In2Al2P3As [R3m], +1.5% biaxial strain in the (0001) plane; PET-OMAD-S (machine-learned potential); lowest optical phonon at the zone centre (negative if imaginary) 38.79 cm⁻¹
Ga4Al3PAs6 [R3m, rhombohedral]; DFT (PBEsol); lowest optical phonon at the zone centre (negative if imaginary) 36.05 cm⁻¹
Rb2BaPtO4 [I-4m2, tetragonal]; HSE03; lowest optical phonon at the zone centre (negative if imaginary) -47.78 cm⁻¹
CdHg3ZnS5 [R3m, rhombohedral], at 1.5 GPa; PET-OMat-S (machine-learned potential); lowest optical phonon at the zone centre (negative if imaginary) 20.60 cm⁻¹